Computed values

Task: estimate the PET-OMAD-S (machine-learned potential) result for Ba₂CaS₃ (P-3m1, No. 164).
Answer: formation energy -2.11 eV per atom

Q: What does r2SCAN+D3(BJ) give for Hf₂S₅Te₃Zr₂ (Pm, No. 6) (uniaxial strain ε = -3.6% along [001])?
A: The volume is 25.5 Å³ per atom.